Calculated properties

Calculations on gaseous CoCl2(NCMe) (name: (acetonitrile)dichlorocobalt) with ωB97X-D3(BJ) yield a vibrational zero-point energy of 1.346 eV. Calculations on the reaction Ru(acac)3* → Ru(CH3C(O)CHC(CH2)O)(acac)2* + H* on Ru(0001) precovered with 5.0 O per nm² (1.59 nm² cell, acac: acetylacetonate) with optB88-vdW//rev-vdW-DF2 (remark: the same calculation in rev-vdW-DF2 missed its lab check on clean surfaces' barriers; any barrier to entering the layer is left out) yield an apparent activation energy relative to the gas-phase reactant of -2.35 eV. With rev-vdW-DF2//r²SCAN+rVV10, we obtain for the reaction O-H* + TiCl4 → O-TiCl3* + HCl (first ligand exchange) on hydroxylated monoclinic ZrO2(-111), with 4.5 bridging OH per nm² (1.33 nm² cell) (remark: r2SCAN+rVV10 missed its lab check on barriers) an activation energy with respect to the adsorbed reactant of 0.71 eV, a TS energy vs. separated reactants of -1.66 eV, a reverse barrier from the adsorbed products of 0.37 eV and an overall energy barrier including desorption (largest rise from any state to a later one) of 0.75 eV. With PBEsol, we obtain for a single Cu adatom on W(110) with Si in a quarter of its top layer (remark: the same calculation in r2SCAN+rVV10 missed its lab check on metal adatoms; the added element's arrangement is assumed) an E_ads (vs. isolated atom, negative = bound) of -3.854 eV. With r²SCAN+rVV10, we obtain for B-doped wurtzite AlN with B on 16.7% of cation sites ((0001) film at -1% biaxial strain, one quasi-random Al40B8N48 cell) a V per cation of 18.83 Å³, a lattice parameter ratio c/a of 1.630, an average internal cell parameter u, in units of c of 0.3791 and an average biaxial film stress σ_f (compressive negative) of -5.4 GPa. Calculations on the dissociative attachment process e + InFI₂ → I⁻ + InFI in the gas phase with r²SCAN-D4//ωB97X-D3(BJ) (remark: not checked against measurements) yield a thermodynamic threshold energy at 0 K of -0.50 eV. Calculations on the reaction Si-C + H2 → Si-H + H-C of one molecule with one Si-C bond in organosilicate glass (SiCOH) with CH2 as a quarter of its bridges (modelled as Si32C16O48H32) (at one 1.87 Å bond picked for a low product, with the attacked Si bonded to 2 O and 2 C, and the leaving C to 2 H and 2 Si at angles of 107°, 111° and 116° to the bond, in the product) with r²SCAN+rVV10 (remark: the glass is a bond-switching model) yield a Bader charge on the attacked Si atom of 3.01 e, a Bader charge q(C) of the leaving atom of -0.82 e, a q_Bader(attacking H of the molecule) of -0.68 e and a partial charge (Bader) on the transferred H of 0.03 e. With ωB97X-D3(BJ), we obtain for gaseous TaF4(SMe) (name: tetrafluoro(methanethiolato)tantalum) a Hirshfeld partial charge on tantalum of 0.88 e, a lowest Hirshfeld partial charge on any F atom of -0.22 e, a most positive Hirshfeld charge on a single F atom of -0.21 e and a Hirshfeld charge on the methanethiolato ligand of -0.03 e.